Simulation summary

1. monoclinic ScGaAl2O6 (Cm): MACE-MPA-0 (machine-learned potential) shear modulus (Hill average) 75.57 GPa, Young's modulus (Hill average) 196.3 GPa, Poisson's ratio (Hill average) 0.299, longitudinal speed of sound in a polycrystal 8.075 km/s, transverse speed of sound in a polycrystal 4.323 km/s, elastic Debye temperature 649.0 K
2. InGaAl2P4 (P-4m2): r2SCAN shear modulus (Hill average) 47.75 GPa, Young's modulus (Hill average) 120.5 GPa, elastic constant C11 159.3 GPa, elastic constant C12 33.35 GPa, elastic constant C13 61.74 GPa